DFT-LDA predicts that monoclinic YGaSc2Al2N6 in C2 (remark: doubtful: it includes the strain energy of another functional's geometry) has an energy of mixing from YScAlN3 and GaScAlN3 in the Imm2 structure of 9.425 meV/atom.